Simulation summary

Task: estimate the PBEsol result for Ba2NiHg in R3m.
Answer: V/N 36.7 A^3/atom